{"formula": "low-density non-crystalline InGaZnO4 (mass density 4.75 g/cm³)", "case": "O atom (bonded to 2 Ga and 1 Zn; 2.82 Å from the defect) at an O vacancy holding one H (charge +1; as H on metal; the missing O was bonded to 2 Ga and 1 Zn; nearest metals Ga at 1.7 Å, Ga at 1.9 Å, Zn at 2.3 Å, Ga at 3.6 Å and In at 3.8 Å)", "xc": "HSE06 on r2SCAN geometries", "remark": "such values missed their lab check; a learned potential made the glass", "electric quadrupole coupling constant C_Q of the O-17 nucleus [MHz]": 5.74}
{"formula": "gas-phase reaction SnCl3(NSi2H6) → SnCl3 + NSi2H6", "case": "NSi2H6: disilylamido", "xc": "a collision-limit estimate on CCSD(T)//PBE0-D3(BJ)", "remark": "not checked against measurements", "log10 of the upper limit to the high-pressure-limit rate constant (s⁻¹) at 200 °C": -17.5, "log10 of the upper limit to the high-pressure-limit rate constant (s⁻¹) at 300 °C": -11.0, "log10 of the upper limit to the high-pressure-limit rate constant (s⁻¹) at 400 °C": -6.4}
{"formula": "gas-phase dissociation MoMeCl2 → MoCl2 + CH3", "xc": "CCSD(T)//ωB97X-D3(BJ)", "remark": "not checked against measurements", "bond dissociation energy (BDE) at 0 K [eV]": 2.46}
{"formula": "dissociation of adsorbed Ir(acac)3 into adsorbed Ir(acac)2 and adsorbed acac on Ir(211)", "case": "acac: acetylacetonate", "xc": "rev-vdW-DF2", "remark": "DFT didn't follow the whole path", "Ir-O bond length in the transition state (breaking bond) [Å]": 2.03, "magnitude of the imaginary vibrational wavenumber at the saddle point, slab kept rigid [cm^-1]": 93, "net charge on the adsorbate at the saddle point (Bader partitioning) [e]": -0.06, "ZPVE correction to the forward barrier height [eV]": -0.08}
{"formula": "two-atom system of uncharged Ne and Cs in free space", "case": "collision treated classically, repulsive wall only, lowest state found, as a function of relative translational energy", "xc": "scalar-relativistic PBE0", "remark": "not checked against measurements", "diffusion cross-section Q⁽¹⁾ at E = 100 eV [Å²]": 3.61, "diffusion cross-section Q⁽¹⁾ at E = 300 eV [Å²]": 2.16, "diffusion cross-section Q⁽¹⁾ at E = 1000 eV [Å²]": 1.07}
{"formula": "Cu (111), bare", "case": "reaction [C4H9S]* + RuCp2 → C5H5* + [C4H9S]Ru(C5H5) (RuCp2 = bis(cyclopentadienyl)ruthenium) at a full inhibitor layer of butanethiol (bound by BuSH → C4H9S* + ½ H2; 6.1 per nm²), A = 1.48 nm² per cell", "xc": "rev-vdW-DF2//r2SCAN+rVV10", "remark": "not checked against measurements; a surface atom is drawn up, over an unknown barrier; an inhibitor lifts off the surface, over an unknown barrier; from a constrained structure, not a true saddle; its electronic state is in doubt", "transition-state energy relative to the separated reactants [eV]": 4.89, "activation barrier relative to the adsorbed state [eV]": 5.25}
{"formula": "scandium trialuminide", "sg": "Pm-3m", "case": "one O atom captured by the Sc monovacancy, O coordinated by 3 Al, vacancy formation energy included, O from H2O releasing H2, removed Sc referenced to elemental Sc", "xc": "r2SCAN+rVV10 on rescaled r2SCAN geometries", "remark": "not checked against measurements", "E_sol (no ZPE) [eV]": 1.65, "zero-point-corrected dissolution energy (zero-point term from r²SCAN) [eV]": 1.44}
{"formula": "Cu atom dissolved interstitially in amorphous LaAlO3", "case": "charge state q = 0, lowest-energy site per supercell, averaged over supercells", "xc": "DFT (r2SCAN)", "remark": "this method missed its lab check; a learned potential made the glass; charge or spin leaves the guest in some cells", "dNN of Cu [Å]": 1.85}
{"formula": "substitutional fluorine impurity (F_O) in amorphous In-Ga-Zn-O of composition In:Ga:Zn = 4:1:1", "case": "oxygen position formerly bound to one zinc (1.96 Å) and three indium atoms (2.09, 2.14, 2.20 Å)", "xc": "HSE06 (relaxed in HSE06)", "remark": "a learned potential made the glass; not checked against measurements; one site in one model", "(1+/1-) CTL below the CBM [eV]": -1.36}
{"formula": "wurtzite aluminum nitride", "sg": "P6_3mc", "case": "Ti(Al)–H(i) pair, charge 0, Cs symmetry, local vibrational mode: the highest of 3, mainly a stretch of Ti-H", "xc": "PBEsol at r2SCAN's lattice", "harmonic vibrational frequency [cm^-1]": 1764}
{"formula": "Pca2₁ HfO2 with La on 6.25% and W on 3.12% of the cation sites", "case": "σ = 0, Hf29La2WO64 SQS (one configuration), lowest path found for P reversal of 32 f.u., no constraint on the path", "xc": "DFT (r2SCAN)", "remark": "not checked against measurements", "polarization switching barrier [meV per formula unit]": 37.5}
{"formula": "Mo(110)-(2×1)-O (θ = 1/2, 3-fold hollow sites)", "case": "C atom (bonded to 3 H and Hf) of intact adsorbed HfCp2Me2, surface concentration Γ = 0.89 nm⁻²", "xc": "r2SCAN on r2SCAN+rVV10 geometries", "remark": "at best metastable, as a reacted form is lower; the hole is probably overscreened in this small cell", "Bader charge on C in the core-hole state, including the charge of the hole [e]": -1.22, "Bader electrons gained by the adsorbate upon core-hole creation (overestimates the charge transfer)": 0.61}
{"formula": "diamond cubic silicon", "sg": "Fd-3m", "case": "point defect Zr(i), charge +2, spin 1, about C3v symmetry, nucleus: Zr with 10 Si at 2.52 to 2.85 Å, part of the defect and with the most spin", "xc": "DD-PBE0 on HSE06 geometries", "remark": "not checked against measurements", "e²qQ/h (⁹¹Zr) [MHz]": -9.85}
{"formula": "Mg atom dissolved interstitially in amorphous W2N", "case": "starting positions at the largest voids, after relaxation, mean over sites", "xc": "DFT (r2SCAN)", "remark": "a learned potential made the glass", "Bader charge of Mg at the transition state of the easiest hop [e]": 1.66, "atomic volume of Mg from Bader analysis, saddle point of the easiest hop [Å^3]": 4.9, "on-site magnetic moment of magnesium at the saddle point of the lowest-activation-energy hop [μB]": 0.0, "d_min(Mg–X), X = any atom, at the lowest-energy-barrier saddle point [Å]": 1.98}
{"formula": "the gas-phase dissociative electron attachment e⁻ + InMe2(PH3) → InMe(PH3) + CH3⁻", "xc": "r2SCAN-D4//ωB97X-D3(BJ)", "remark": "not checked against measurements", "thermochemical reaction threshold ΔE(0 K) [eV]": 1.31}
{"formula": "unsupported w-ZnO(10-10) film (P6_3mc, 6 cation layers)", "case": "(2×1) cell, peroxide-type oxygen coverage of 1 added O per 34 Å² on each side", "xc": "one-shot HSE06 on r2SCAN+rVV10 orbitals and geometries", "remark": "not checked against measurements; the k-mesh can miss a band edge", "χ (bulk CBM, two-surface average) [eV]": 5.69}
{"formula": "a-InGaO (In:Ga = 1:1)", "case": "In atom (with a share of the trapped electrons; neighbours O at 2.06, 2.11 and 2.17 Å; nearest metal In at 2.70 Å; 5.11 Å from the defect) at interstitial H (charge -1; as a hydroxyl; nearest metals In at 2.6 Å, In at 2.7 Å, Ga at 2.8 Å, In at 2.8 Å and In at 3.0 Å)", "xc": "r2SCAN ΔSCF", "remark": "not checked against measurements; a learned potential made the glass; the structure isn't a minimum in HSE06; metals trap two of the electrons, and in HSE06 such forms are almost never as stable as charge +1; includes a lasting rearrangement of the glass; without the cell's charged background, about 0.2 eV higher per unit of positive charge", "ΔEB(In 3d) with respect to the pristine-film In average [eV]": -0.98}
{"formula": "gas-phase dissociative ionization e⁻ + EtCpH → EtCp⁺ + H + 2 e⁻", "case": "parent molecule: 1-ethylcyclopentadiene", "xc": "B2GP-PLYP-D3(BJ)//ωB97X-D3(BJ)", "remark": "this method's mean absolute error is over its lab check's limit; a ground state's spin is unsure", "thermochemical reaction threshold ΔE(0 K) [eV]": 11.17}
{"formula": "α-quartz silica", "case": "B(Si)–H(i) pair, net magnetization 1 μB (q = -1), 0 μB (q = -2)", "xc": "DD-r2SCAN", "remark": "one charge is never the lowest (negative U); it has rearranged away from the named sites; the pair isn't bound at some charges; one vibration describes it poorly; such barriers missed their lab check, and real ones can be far lower", "height of the crossing point above the initial-state minimum in the configuration coordinate diagram, electron capture at q = -1 [eV]": 0.02, "Eb (Marcus), electron capture, q = -1 [eV]": 0.01, "Marcus hole-capture barrier, q = -2 [eV]": 1.73}
{"formula": "the gas-phase dissociative ionization e⁻ + WH2F4 → WHF4⁺ + H + 2 e⁻", "xc": "r2SCAN-D4//ωB97X-D3(BJ)", "remark": "not checked against measurements", "thermochemical reaction threshold ΔE(0 K) [eV]": 10.93}
{"formula": "amorphous HfO2/amorphous InGa3Zn2O8 heterostructure", "case": "added C atom (bonded to 1 H at 1.10 Å, 2 O at 1.39 to 1.42 Å and 1 Ga at 2.04 Å; 0.9 Å into the amorphous InGa3Zn2O8 from the interface) at C on O's site with added H (charge +3; 0.7 Å into the amorphous InGa3Zn2O8 from the interface) in a stack", "xc": "r2SCAN ΔSCF on HSE06 geometries", "remark": "atoms' shifts narrowly missed their lab check; one small model of the interface; includes a wider rearrangement of the stack; atoms move off their sites; a lower structure may be missing", "XPS binding energy of C 1s from the valence-band edge of amorphous InGa3Zn2O8, with single-line calibration to experiment [eV]": 285.08}
{"formula": "near-interface V_O, amorphous HfO2 on 1L WSe2", "case": "site in the amorphous HfO2 film, 4.2 Å off interface 2, CN = 3 (Hf)", "xc": "r2SCAN+rVV10", "remark": "one site in one model; shallow levels aren't counted; a nearby site is lower; a lower state of another sort isn't counted; a lower structure may be missing", "thermodynamically stable charge state over the entire 1L-WSe2 band gap [e]": 2}
{"formula": "Cr-doped tetragonal (P42/nmc) Hf0.5Zr0.5O2 with Cr on 18.8% of cation sites and compensating vacancies on 4.69% of O sites", "case": "fully relaxed, single Hf13Zr13Cr6O61 SQS", "xc": "r2SCAN+rVV10", "remark": "the tetragonal cell is distorted, and is tetragonal only on average", "effective CN of O": 3.3, "mean bond length at O sites [Å]": 2.099}
{"formula": "β-Si3N4", "sg": "P63/m", "case": "interstitial Ir, net spin 2 μB at charge +1 and 1 μB at charge 0", "xc": "DD-r2SCAN", "remark": "such values missed their lab check", "spectral width of the emission at T = 0 K (e⁻ capture, initial q = +1) [eV]": 0.40, "full width at half maximum of the emission band at 0 K for hole capture at charge 0 [eV]": 0.48}
{"formula": "bare Co(0001)", "case": "ordered monolayer of the carboxylic acid C12H24O2 (R-COOH → RCOO* + ½ H2, R = undecyl), 4.76 molecules per nm², 1 per cell", "xc": "rev-vdW-DF2", "remark": "this kind of calculation missed its lab check; such tilts were far too large", "tilt angle of the tails relative to the surface normal [°]": 33}
{"formula": "hydrolysis of the Si–O bond in the SiO2 cluster model Si(OSiH3)(OH)2-OSiH3 by H2O in aqueous solution", "case": "extra explicit H2O: 3, medium: pure water, mechanism: associative", "xc": "LC-ωPBE-D3(BJ)/SMD//B3LYP-D4", "remark": "this method missed its lab check", "Gibbs free energy barrier at 25 °C (largest rise from the reactants or any preceding minimum) [kJ mol⁻¹]": 89.9, "common logarithm of the transition-state theory (TST) rate per bond per second in pure water at 25 °C": -2.9}
{"formula": "the reaction SiI3N(C(CH3)(NCH(CH3)2))(CH(CH3)2)* → iPr-amd* + SiI3* on Ni/Si-terminated NiSi(111)", "case": "iPr-amd: N,N'-diisopropylacetamidinate", "xc": "harmonic transition-state theory on rev-vdW-DF2", "remark": "this method missed its lab check on barriers; a lower, chelated state may have been missed; only an estimate, as no saddle converged", "log₁₀ of the forward rate constant kf (s⁻¹) at 200 °C": 13.0, "log₁₀ of the forward rate constant kf (s⁻¹) at 300 °C": 13.1, "log₁₀ of the forward rate constant kf (s⁻¹) at 400 °C": 13.1}
{"formula": "the gas-phase reaction Ru(EtCp)(dmpd) + Si(OH)4 → Ru(OSi(OH)3)(EtCp) + Hdmpd", "case": "second reactant: a molecular model of a silanol, in a model with no Si-H; surface modeled: silica; Hdmpd: 2,4-dimethyl-1,3-pentadiene, dmpd: 2,4-dimethylpentadienyl", "xc": "r2SCAN-D4//ωB97X-D3(BJ)", "remark": "not checked against measurements; the saddle lies below the separated products; part of the path wasn't followed, so the barrier may be higher", "enthalpic barrier at 298 K from infinitely separated reactants along the singlet reaction path [kJ mol⁻¹]": 40.6}
{"formula": "hydroxylated monoclinic HfO2(001), with 7.6 bridging OH per nm²", "case": "band of the antisymmetric Hf-O stretch of O bonded to three Hf (mixed with the skeletal bend at Hf bonded to seven O; the 3rd highest in wavenumber of 3 such; one mode per cell) at the reacting site after the step O-H* + HfCl4 → O-HfCl3* + HCl, 1.1 nm² cell", "xc": "rev-vdW-DF2", "remark": "such values missed their lab check in r2SCAN+rVV10; the product may have lower forms; less sure, as it couples to atoms that were held", "harmonic frequency [cm^-1]": 495}
{"formula": "the aqueous oxidation of the Si-C bond of SiF3-CH3 (a cluster model of a low-k organosilicate) by HO2⁻", "case": "3 further explicit waters, etchant at 1 mol/L, multistep oxidation", "xc": "ωB97M-V/SMD//B3LYP-D4", "remark": "this method missed its lab check", "relative electronic energy of the pre-reactive complex (separated reactants set to zero) [kJ mol⁻¹]": -17.4, "electronic energy change on forming the intermediate adduct from the isolated reactants [kJ mol⁻¹]": -88.5, "relative electronic energy of the product complex (separated reactants set to zero) [kJ mol⁻¹]": -455.5}
{"formula": "reactant complex of the gas-phase reaction Al(CH3CH(CH3)O)(CH3)2 + Si(O)(OSiH3)2 → Al(OSi(OSiH3)2(OCH(CH3)2))(CH3)2", "case": "singlet; second reactant: a molecular model of a silanone, which is an Si=O; surface modeled: silica", "xc": "PBE0-D3(BJ)//ωB97X-D3(BJ)", "remark": "not checked against measurements", "H_rel (298 K, separated reactants as zero) [kJ mol⁻¹]": -238.2}
{"formula": "3C-gallium phosphide", "case": "point defect V(P), charge 0, spin 1/2, about Cs symmetry, nucleus: Ga with 3 P at 2.35 to 2.41 Å, with the most spin, mean of 2 alike", "xc": "DD-PBE0 on HSE06 geometries", "remark": "this charge is never the stable one; the isotropic part lacks core polarization", "gallium-69 contact hyperfine constant [MHz]": 602, "anisotropic part (A∥ − a_iso)/2 of the ⁶⁹Ga hyperfine interaction [MHz]": 30.4}